Calculated properties

When SiH3 adsorbed on Mo(110) precovered with 2.7 N(CH3)2 per nm² (1.12 nm² cell) is calculated with r2SCAN+rVV10//rev-vdW-DF2 (remark: the same calculation in rev-vdW-DF2 missed its lab check on clean surfaces), the formation energy (against SiH4(g) and H2(g)) is -2.49 eV and the change in adsorption energy from the clean surface (positive if weaker) is -0.13 eV.